Computed values

Within DFT (r2SCAN), Ca5As3F (I4/mcm, No. 140) is found to have an average Bader charge of Ca of 1.43 e, an average Bader charge of As of -2.08 e and an average Bader charge of F of -0.90 e.
TaMnRh2 intermetallic (I4/mmm, No. 139) was studied in DFT (r2SCAN), where its average Bader charge of Ta equals 1.41 e, its average Bader charge of Mn equals 0.71 e and its average Bader charge of Rh equals -1.06 e.
Within r²SCAN+rVV10, C10H22Cl4N2Pd (P2_1/c, No. 14) is found to have an average Bader charge of N of -1.11 e, an average Bader charge of H of 0.12 e, an average Bader charge of Pd of 0.66 e, an average Bader charge of C of 0.12 e and an average Bader charge of Cl of -0.57 e.
Within DFT (r2SCAN), lead indium tantalate (C2/m, No. 12) is found to have an average Bader charge of Pb of 1.43 e, an average Bader charge of In of 2.01 e, an average Bader charge of Ta of 3.00 e and an average Bader charge of O of -1.31 e.
Fe4Ir2GaSi (P-4m2) was studied in DFT (r2SCAN), where its average Bader charge of Fe equals 0.40 e, its average Bader charge of Ir equals -1.38 e, its average Bader charge of Ga equals 0.47 e and its average Bader charge of Si equals 0.71 e.
Rb8Au3OBr3 (R-3m) was studied in r²SCAN+rVV10, where its average Bader charge of Rb equals 0.80 e, its average Bader charge of Au equals -0.80 e, its average Bader charge of O equals -1.48 e and its average Bader charge of Br equals -0.84 e.
Sc5Rh4Zn intermetallic (P4/mmm, No. 123) was studied in DFT (r2SCAN), where its average Bader charge of Sc equals 1.55 e, its average Bader charge of Rh equals -1.65 e and its average Bader charge of Zn equals -1.18 e.
Ir4PdIn5 intermetallic (P4/mmm, No. 123) was studied in DFT (r2SCAN), where its average Bader charge of Ir equals -0.92 e, its average Bader charge of Pd equals -0.56 e and its average Bader charge of In equals 0.85 e.
Within r²SCAN+rVV10, RbCrP2Se4S3 (C2, No. 5) is found to have an average Bader charge of Rb of 0.86 e, an average Bader charge of Cr of 1.31 e, an average Bader charge of P of 0.98 e, an average Bader charge of Se of -0.46 e and an average Bader charge of S of -0.76 e.
BaIn6Ga2 intermetallic (P4/mmm, No. 123) was studied in DFT (r2SCAN), where its average Bader charge of Ba equals 1.20 e, its average Bader charge of In equals -0.04 e and its average Bader charge of Ga equals -0.50 e.
Within DFT (r2SCAN), HfSnAs2 (P-6m2) is found to have an average Bader charge of Hf of 1.77 e, an average Bader charge of Sn of 0.74 e and an average Bader charge of As of -1.26 e.
Within DFT (r2SCAN), V6NiIr intermetallic (Pm-3, No. 200) is found to have an average Bader charge of V of 0.66 e, an average Bader charge of Ni of -1.45 e and an average Bader charge of Ir of -2.48 e.